Calculated properties

| crystal | symmetry | method | result |
|---|---|---|---|
| Ba3 Mg1 O9 Sb2 | P3̄m1 | r²SCAN | mean atoms-in-molecules (AIM) basin volume for Ba 21.2 Å³; mean atoms-in-molecules (AIM) basin volume for Mg 4.7 Å³; mean atoms-in-molecules (AIM) basin volume for Sb 8.9 Å³; mean atoms-in-molecules (AIM) basin volume for O 13.2 Å³ |
| Cs1 N3 O4 | Pca2₁ | r²SCAN | mean atoms-in-molecules (AIM) basin volume for Cs 36.2 Å³; mean atoms-in-molecules (AIM) basin volume for N 8.8 Å³; mean atoms-in-molecules (AIM) basin volume for O 16.5 Å³ |
| Ca2 P2 Pd1 Rh1 | Pmc2₁ | r²SCAN | mean atoms-in-molecules (AIM) basin volume for Ca 13.3 Å³; mean atoms-in-molecules (AIM) basin volume for Rh 22.7 Å³; mean atoms-in-molecules (AIM) basin volume for Pd 23.0 Å³; mean atoms-in-molecules (AIM) basin volume for P 22.4 Å³ |
| Ca2 Cu1 Rh3 Sb4 | P4̄m2 | r²SCAN | mean atoms-in-molecules (AIM) basin volume for Ca 14.7 Å³; mean atoms-in-molecules (AIM) basin volume for Rh 22.7 Å³; mean atoms-in-molecules (AIM) basin volume for Cu 16.2 Å³; mean atoms-in-molecules (AIM) basin volume for Sb 25.1 Å³ |
| As1 In1 O3 | R3m | r²SCAN | mean atoms-in-molecules (AIM) basin volume for In 12.8 Å³; mean atoms-in-molecules (AIM) basin volume for As 18.0 Å³; mean atoms-in-molecules (AIM) basin volume for O 15.4 Å³ |
| F10 K4 O1 Ru2 | I4/mmm | r²SCAN | mean atoms-in-molecules (AIM) basin volume for K 19.2 Å³; mean atoms-in-molecules (AIM) basin volume for Ru 10.3 Å³; mean atoms-in-molecules (AIM) basin volume for O 11.2 Å³; mean atoms-in-molecules (AIM) basin volume for F 15.6 Å³ |
| Mg4 Rh2 Y1 | P4₂/mnm | r²SCAN | mean atoms-in-molecules (AIM) basin volume for Y 17.9 Å³; mean atoms-in-molecules (AIM) basin volume for Mg 7.2 Å³; mean atoms-in-molecules (AIM) basin volume for Rh 45.2 Å³ |
| Zr2VTe4 | C2/m | r2SCAN+rVV10 | mean atoms-in-molecules (AIM) basin volume for Zr 15.8 Å³; mean atoms-in-molecules (AIM) basin volume for V 12.7 Å³; mean atoms-in-molecules (AIM) basin volume for Te 34.7 Å³ |
| F7 Sc1 V1 | Cmcm | r2SCAN+U | mean atoms-in-molecules (AIM) basin volume for Sc 8.2 Å³; mean atoms-in-molecules (AIM) basin volume for V 6.5 Å³; mean atoms-in-molecules (AIM) basin volume for F 13.8 Å³ |
| CuPdTe4 | P2/m | r2SCAN+rVV10 | mean atoms-in-molecules (AIM) basin volume for Cu 13.5 Å³; mean atoms-in-molecules (AIM) basin volume for Pd 18.2 Å³; mean atoms-in-molecules (AIM) basin volume for Te 31.5 Å³ |
| Ba1 Gd2 O4 | Fd3̄m | r²SCAN | mean atoms-in-molecules (AIM) basin volume for Ba 28.4 Å³; mean atoms-in-molecules (AIM) basin volume for Gd 15.3 Å³; mean atoms-in-molecules (AIM) basin volume for O 17.3 Å³ |
| C₁₂H₂₂CaO₁₄ | C2 | r2SCAN+rVV10 | mean atoms-in-molecules (AIM) basin volume for Ca 11.1 Å³; mean atoms-in-molecules (AIM) basin volume for H 4.1 Å³; mean atoms-in-molecules (AIM) basin volume for C 6.0 Å³; mean atoms-in-molecules (AIM) basin volume for O 14.9 Å³ |
| Br2 Cl3 F1 K6 | C2/m | r2SCAN+rVV10 | mean atoms-in-molecules (AIM) basin volume for K 21.5 Å³; mean atoms-in-molecules (AIM) basin volume for Br 44.0 Å³; mean atoms-in-molecules (AIM) basin volume for Cl 39.1 Å³; mean atoms-in-molecules (AIM) basin volume for F 24.1 Å³ |
| C₁₆H₆F₁₀N₂ | P1̄ | r2SCAN+rVV10 | mean atoms-in-molecules (AIM) basin volume for C 8.0 Å³; mean atoms-in-molecules (AIM) basin volume for H 6.1 Å³; mean atoms-in-molecules (AIM) basin volume for N 15.0 Å³; mean atoms-in-molecules (AIM) basin volume for F 15.2 Å³ |
| Ag2 Ba1 Sb1 Te4 | I222 | r2SCAN+rVV10 | mean atoms-in-molecules (AIM) basin volume for Ag 24.0 Å³; mean atoms-in-molecules (AIM) basin volume for Ba 28.8 Å³; mean atoms-in-molecules (AIM) basin volume for Sb 27.5 Å³; mean atoms-in-molecules (AIM) basin volume for Te 40.7 Å³ |
| Bi2 Na3 Se6 Y1 | C2/m | r2SCAN+rVV10 | mean atoms-in-molecules (AIM) basin volume for Na 9.6 Å³; mean atoms-in-molecules (AIM) basin volume for Y 15.3 Å³; mean atoms-in-molecules (AIM) basin volume for Bi 23.1 Å³; mean atoms-in-molecules (AIM) basin volume for Se 36.9 Å³ |